Sc3Ni4Pd8In (I4/mmm, No. 139); r2SCAN; net moment 0.11 μB/atom
gahnite (zinc aluminate); HSE06; theoretical least direct gap 5.99 eV; density 4.62 g/cm³; vs expt.: density = 4.55 g/cm³ (gahnite, specific gravity of mineral)